Simulation summary

Compound, Symmetry, System, Theory, Remark, "Em (H_i, 3D) [eV]"
Mg2ZnO3, C2/m, "ion: H, by: interstitial, directions: 3", "r2SCAN (on a learned potential's structures, which DFT didn't relax again where its forces were small, with any size correction from that potential's own relaxations)", here with no correction for the supercell's size, 0.59
PrPaO4, C2/m, -, "r2SCAN (on a learned potential's structures, which DFT didn't relax again where its forces were small, with any size correction from that potential's own relaxations)", -, 0.41